DFT results

Within GGA-PBEsol, triclinic Mg₂ZnCoF₈ in P-1 (+1.12% shear strain between [100] and [001]) is found to have a largest spin moment on one atom of 2.548 μB, an energy relative to the unstrained cell of 0.330 meV/atom and a shear stress of 0.838 GPa.
trigonal SrMn₂Te₃ in P-3m1 was studied in MS2 (remark: not the ground state), where its largest spin moment on one atom equals 4.338 μB.